DFT results

LaCoNiSi2 (I-4m2); r2SCAN; 5d-projected local density of states at the Fermi level per eV per lanthanum atom: 0.58; 4f-projected local density of states at the Fermi level per eV per lanthanum atom: 0.070; 3d-projected local density of states at the Fermi level per eV per cobalt atom: 0.53; 3d-projected local density of states at the Fermi level per eV per nickel atom: 0.34; 3p-projected local density of states at the Fermi level per eV per silicon atom: 0.24